DFT results

Q: What does r2SCAN with HSE06 band edges give for the oxygen vacancy in alpha-Mg2V2O7 (4e Wyckoff site, (x, y, z) = (0.25, 0.14, 0.68)) (remark: further charges may be stable)?
A: The luminescence band width at 300 K for capture of a hole by the defect with charge +1 is 0.62 eV.

Task: estimate the r2SCAN with HSE06 band edges result for the lithium vacancy in triclinic Li8Ta2O9 (space group P-1, No. 2) (atomic position 2i: 0.45, 0.12, 0.26).
Answer: emission FWHM at 300 K for electron capture in charge state 0 0.83 eV

Task: estimate the r2SCAN with HSE06 band edges result for a scandium self-interstitial in monoclinic ScWN3 (space group P21/m, No. 11) (remark: further charges may be stable).
Answer: luminescence band width at 300 K for capture of a hole by the defect with charge +2 0.34 eV

Task: estimate the r2SCAN+rVV10 with HSE06 band edges result for a tellurium self-interstitial in tetragonal YAgTe2 (space group P-421m, No. 113).
Answer: luminescence band width at 300 K for capture of a hole by the defect with charge -1 0.38 eV

Task: estimate the r2SCAN+rVV10 with HSE06 band edges result for an arsenic atom occupying a sulfur lattice site in orthorhombic ZrS3 (space group Cmcm, No. 63) (Wyckoff position 8g (0.2, 0.91, 0.25)).
Answer: luminescence band width at 300 K for capture of a hole by the defect with charge -1 0.26 eV

Task: estimate the r2SCAN+rVV10 with HSE06 band edges result for a tin atom occupying an antimony lattice site in cubic K3Sb (space group Fm-3m, No. 225).
Answer: luminescence band width at 300 K for capture of a hole by the defect with charge -1 0.29 eV

Task: estimate the r2SCAN with HSE06 band edges result for Cl on O's site in Ta2O5 (space group Cm) (site 2a at 0.59 0 0.37) (remark: further charges may be stable).
Answer: luminescence band width at 300 K for capture of a hole by the defect with charge 0 0.64 eV

Q: What does r2SCAN with HSE06 band edges give for a chlorine atom occupying an oxygen lattice site in monoclinic Y2ZnO4 (space group C2/m, No. 12) (atomic position 4i: 0.3, 0, 0.93)?
A: The luminescence band width at 300 K for capture of a hole by the defect with charge -1 is 0.60 eV.

Task: estimate the r2SCAN with HSE06 band edges result for a lithium atom occupying a calcium lattice site in monoclinic Ca2Zr3O8 (space group C2/m, No. 12) (remark: further charges may be stable).
Answer: emission FWHM at 300 K for electron capture in charge state 0 0.73 eV

Task: estimate the r2SCAN with HSE06 band edges result for a phosphorus atom occupying a silicon lattice site in orthorhombic Cu2ZnSiSe4.
Answer: luminescence band width at 300 K for capture of a hole by the defect with charge 0 0.27 eV

Task: estimate the r2SCAN with HSE06 band edges result for a nitrogen atom occupying an oxygen lattice site in orthorhombic Cd4OS3 (space group Pmn21, No. 31).
Answer: luminescence band width at 300 K for capture of a hole by the defect with charge -1 0.29 eV

Task: estimate the r2SCAN with HSE06 band edges result for Cl on O's site in Lu2WO6 (space group P212121) (site 4a at 0.18 0.64 0.82).
Answer: luminescence band width at 300 K for capture of a hole by the defect with charge 0 0.67 eV